Simulation summary

At the ωB97X-D3(BJ) level, gaseous SiCl3I⁻ (doublet, anion of: trichloroiodosilane) shows a ∠(Cl–Si–I)_max of 150 °.